r2SCAN+rVV10 gives kesterite Ag2ZnSnTe4 a density of 5.97 g/cm^3, a formation energy with respect to competing phases of 16 meV/atom and a cohesive energy per atom of 2.90 eV per atom.
r2SCAN predicts that Rb3NaRu2O8 [P-3m1, #164] has a density of 4.03 g/cm^3, a formation energy with respect to competing phases of 1 meV/atom and a cohesive energy per atom of 4.23 eV per atom.
r2SCAN predicts that SrRhSi2 [Cmcm, #63] has a density of 5.24 g/cm^3, a formation energy with respect to competing phases of 53 meV/atom, a cohesive energy per atom of 4.86 eV per atom and a total density of states (TDOS) at EF of 0.41 per eV per atom.
r2SCAN predicts that NaMg4Pd5 [P4/mmm, #123] has a density of 6.69 g/cm^3, a formation energy with respect to competing phases of 17 meV/atom, a cohesive energy per atom of 3.44 eV per atom and a total density of states (TDOS) at EF of 0.26 per eV per atom.
r2SCAN gives double perovskite NaBa2OsO6 a density of 6.84 g/cm^3, a formation energy with respect to competing phases of -81 meV/atom, a cohesive energy per atom of 5.24 eV per atom and a total density of states (TDOS) at EF of 0.38 per eV per atom.
r2SCAN+U predicts that Tb2NiMnO6 [P21/c, #14] has a density of 8.03 g/cm^3 and a formation energy with respect to competing phases of -49 meV/atom.
r2SCAN predicts that Sc4HfN5 [I4/mmm, #139] has a density of 6.25 g/cm^3, a formation energy with respect to competing phases of 16 meV/atom, a cohesive energy per atom of 6.82 eV per atom and a total density of states (TDOS) at EF of 0.13 per eV per atom.
r2SCAN gives Y6Rh2C [P21/c, #14] a density of 5.70 g/cm^3, a formation energy with respect to competing phases of 23 meV/atom, a cohesive energy per atom of 5.36 eV per atom and a total density of states (TDOS) at EF of 0.65 per eV per atom.
r2SCAN gives Ti3AlN [P4/mbm] (no spin) a density of 4.42 g/cm^3, a cohesive energy per atom of 5.53 eV per atom and a total density of states (TDOS) at EF of 0.669 per eV per atom.
r2SCAN+rVV10 gives NiTe [P4/nmm] a density of 7.42 g/cm^3, a formation energy with respect to competing phases of 36 meV/atom, a cohesive energy per atom of 3.85 eV per atom and a total density of states (TDOS) at EF of 0.57 per eV per atom. When NiTe (NiAs type, P63/mmc) is measured, the density is 8.08 g/cm³ (powder, pycnometry). When NiTe (P63/mmc) is measured, the cohesive energy is 660 kJ/mol (heats of formation).
r2SCAN gives CoTh3Te2 [C2/m] a density of 9.36 g/cm^3, a formation energy with respect to competing phases of -57 meV/atom, a cohesive energy per atom of 5.50 eV per atom and a total density of states (TDOS) at EF of 0.39 per eV per atom.
r2SCAN gives cubic zinc monoselenide a density of 5.27 g/cm^3, a formation energy with respect to competing phases of -527 meV/atom and a cohesive energy per atom of 2.85 eV per atom. When it is measured, the density is 5.263 g/cm³ and the cohesive energy is 124.5 kcal/mol.
r2SCAN+rVV10 predicts that La2O2(O2) [C2/m, #12] has a density of 6.16 g/cm^3, a formation energy with respect to competing phases of -70 meV/atom and a cohesive energy per atom of 6.51 eV per atom.
PBEsol predicts that NaHf3N4 [P63/mmc] has a density of 10.46 g/cm^3, a formation energy with respect to competing phases of 25 meV/atom and a total density of states (TDOS) at EF of 0.16 per eV per atom.
r2SCAN gives orthorhombic triiron boride a density of 7.45 g/cm^3, a formation energy with respect to competing phases of 21 meV/atom, a cohesive energy per atom of 5.21 eV per atom and a total density of states (TDOS) at EF of 0.43 per eV per atom. When Fe3B (tetragonal, I-4) is measured, the density is 7.3 g/cm³ (theoretical density).
r2SCAN gives ditantalum boride [I4/mcm, #140] a density of 15.20 g/cm^3, a formation energy with respect to competing phases of 33 meV/atom, a cohesive energy per atom of 7.95 eV per atom and a total density of states (TDOS) at EF of 0.44 per eV per atom. Measurements on it find a density of 15.24 g/cm³ (X-ray density).
r2SCAN+rVV10 predicts that beta-vanadia has a density of 3.87 g/cm^3, a formation energy with respect to competing phases of 16 meV/atom and a cohesive energy per atom of 5.94 eV per atom. In experiments on V2O5 (orthorhombic, Pmmn), the density is 3.352 g/cm³ (298 K) and the cohesive energy is 3802 kJ/mol (atomization energy at 0 K).
r2SCAN+rVV10 predicts that Y6Al3O [Cmc21, #36] has a density of 4.13 g/cm^3, a formation energy with respect to competing phases of 89 meV/atom, a cohesive energy per atom of 4.88 eV per atom and a total density of states (TDOS) at EF of 0.68 per eV per atom.
r2SCAN+rVV10 gives scheelite-type erbium vanadate a density of 6.86 g/cm^3 and a formation energy with respect to competing phases of 7 meV/atom.
r2SCAN+rVV10 gives Sc3Cu2Ga [P-3m1, #164] a density of 5.27 g/cm^3, a formation energy with respect to competing phases of 6 meV/atom, a cohesive energy per atom of 4.41 eV per atom and a total density of states (TDOS) at EF of 0.67 per eV per atom.
r2SCAN predicts that LaGaTeO6 [P312, #149] has a density of 5.96 g/cm^3 and a cohesive energy per atom of 5.14 eV per atom.
r2SCAN+U gives Gd2Ti2O7 [Fd-3m] a density of 6.56 g/cm^3 and a formation energy with respect to competing phases of -16 meV/atom. Experiment gives it a density of 6660 kg/m³.
r2SCAN+rVV10 predicts that Hg3Cd8NbSe12 [P1, #1] has a density of 6.11 g/cm^3, a formation energy with respect to competing phases of 126 meV/atom, a cohesive energy per atom of 2.70 eV per atom and a total density of states (TDOS) at EF of 0.09 per eV per atom.
r2SCANh gives Y6BiS3 [P21/m, #11] a density of 5.42 g/cm^3 and a formation energy with respect to competing phases of 70 meV/atom.